Calculated properties

With r2SCAN, we obtain for L10 IrNb (-1% strain applied along the [001] axis) an avg. transverse strain εT of 0.328 %.